Computed values

At the SG4 level, Ga substituting for Cu in delafossite YCuO2 (R-3m) (1 in 13) shows an energy of substitution of -0.2 eV.
According to vdW-DF, InSb3S2Te4 (P1, no. 1) (remark: doubtful) has a harmonic mean of the directional hole effective masses of 0.292 m₀.
At the DFT-PBEsol level, ZrPtPdIn (F-43m, no. 216) shows a lowest zone-center optical phonon frequency (negative if imaginary) of 66.29 cm-1.
According to PET-OMat-S (machine-learned potential), a (010)-oriented surface of FeBi2HfO6 (P21/c, no. 14) (d_slab = 9.0 Å) has a surface formation energy of 0.7 J m-2.
At the hybrid DFT (HSE06) level, the (100) surface of Sc5Sb4S (I4/mmm) (4.0 Å film) shows a calculated band gap of 0.0 eV.
At the DFT (r2SCAN) level, Cs4BeP2 (R-3m, no. 166) shows a harmonic mean of the directional hole effective masses of 1.305 m₀, a Voigt–Reuss–Hill shear modulus of 6.78 GPa, an isotropic Young's modulus in the Voigt–Reuss–Hill (VRH) scheme of 17.71 GPa, a C11 of 25.81 GPa, a C12 of 12.78 GPa and a C13 of 6.24 GPa.
At the HSEsol level, NaCaCoH6 (F-43m, no. 216) shows a calculated band gap of 4.3 eV.
According to DFT (LDA), Ag-site Pb (next to 5 Ag and 7 Au) in Au7Ag5 (C2/m, no. 12) (on 1 of 15 sublattice sites) (remark: doubtful: it includes the strain energy of another functional's geometry) has an energy of substitution of 0.6 eV.